Mg2CdHgSeTe3 (space group Pm) by DFT-PBEsol => hole mass (harmonic mean over directions) 0.302 m_e, shear modulus (Hill average) 12.60 GPa, Young's modulus (Hill average) 34.27 GPa, highest zone-centre vibration of the computed cell 259.1 cm⁻¹, energy of mixing from Mg2Cd2SeTe3 and Mg2Hg2SeTe3 in the Pm structure 0.397 meV/atom, Poisson's ratio (Hill average) 0.360